{"formula": "LaRu3Ni2", "sg": "P6/mmm", "xc": "LAK", "remark": "doubtful: it includes the strain energy of another functional's geometry", "E_form [eV atom⁻¹]": 0.0}
{"formula": "Ti6Ga2S", "sg": "Fm-3m", "xc": "MACE-MPA-0 (machine-learned potential)", "remark": "without LO-TO splitting", "highest Γ-point phonon frequency [cm^-1]": 441}
{"formula": "Li3GaH6", "sg": "C2/m", "xc": "MS2", "remark": "doubtful: it includes the strain energy of another functional's geometry", "E_form [eV atom⁻¹]": -0.2}
{"formula": "C10H10O4S2", "sg": "P-1", "case": "at 6 GPa", "xc": "MGGAC", "average electron effective mass [m0]": 1.27}
{"formula": "Mg2In4AlZnSn4", "sg": "I222", "case": "-0.5% biaxial strain in the (010) plane", "xc": "DFT (r2SCAN)", "longest In–X distance (X = first-shell neighbor) [Å]": 3.331, "out-of-plane strain ε⊥ for the (010) orientation [%]": 0.291}
{"formula": "Ti6Tl2O", "sg": "Fm-3m", "xc": "DFT (r2SCAN)", "longitudinal sound speed in the polycrystalline material [km/s]": 5.098, "transverse elastic wave velocity in the polycrystal [km/s]": 2.614, "Debye characteristic temperature from elastic data [K]": 344.1}
{"formula": "Zr2PtIr3Si4", "sg": "P-4m2", "case": "on the lattice of Zr2PtNi3Si4", "xc": "DFT (PBEsol)", "elastic stiffness c33 [GPa]": 485.7, "elastic stiffness c44 [GPa]": 85.64, "polycrystalline Poisson's ratio ν (Hill average)": 0.390, "longitudinal sound speed in the polycrystalline material [km/s]": 6.043, "transverse elastic wave velocity in the polycrystal [km/s]": 2.563, "Debye characteristic temperature from elastic data [K]": 358.3}
{"formula": "KNaZn3O4", "sg": "Cm", "case": "+2.25% biaxial strain in the (001) plane, other dimensions held", "xc": "hybrid DFT (HSE06)", "computed smallest valence-to-conduction band gap at the same k-point [eV]": 2.744}
{"formula": "N", "sg": "P-1", "case": "at 1 GPa", "xc": "rev-vdW-DF2", "longest N–X distance (X = first-shell neighbor) [Å]": 1.108, "volume change [%]": -15.75}
{"formula": "Cs2RhCl4IBr", "sg": "I4mm", "xc": "BEEF-vdW", "net magnetization [μ_B/atom]": 0.1}
{"formula": "PdPtSe2O6", "sg": "P-1", "xc": "r²SCAN+rVV10", "lattice parameter a [Å]": 3.958, "b [Å]": 5.695, "unit-cell parameter c [Å]": 6.615, "D_calc [g/cm^3]": 6.190, "mean NN distance [Å]": 1.787, "shortest center-to-vertex distance in the Pd coordination polyhedron [Å]": 2.014}
{"formula": "KScRu2O6", "sg": "P4/mmm", "xc": "r²SCAN+rVV10", "mean density of states in a window of roughly ±0.2 eV centred on EF [states/eV per atom]": 0.509}